Calculated properties

[HSE06+D3(BJ)] Ca2CrIO3 (#129), fixed Ca2CrO3Br cell (remark: doubtful): hole effective mass (harmonic mean over directions) = 3.008 m_e
[HSE06] Br3HgK (#221): E_f = -1.1 eV/atom; vs experimental value: Br3HgK (phase not stated): formation enthalpy -550.2 kJ/mol